Calculated properties

Task: estimate the AM05 result for In<sub>2</sub>AlP<sub>2</sub>As (space group P3m1, trigonal) (under biaxial strain of -1.5% in the (0001) plane).
Answer: harmonic mean of the directional hole effective masses 0.154 m0

Q: What does revPBE give for Ti<sub>2</sub>NbCN<sub>2</sub> (space group Immm, orthorhombic)?
A: The D(E) averaged from about 0.2 eV below to about 0.2 eV above E<sub>F</sub> is 0.365 states/eV per atom.